Simulation summary

HSE06 predicts that Au on the C site in 3C-SiC (charge +1) (remark: rough, as its electronic state depends on the k-points; the force constants are rough) has an Au–Si stretching force constant for the 3 nearest Si neighbors of 10.4 eV/Å² and a k$_{stretch}$(Au–Si) for the 4th nearest Si of 11.7 eV/Å².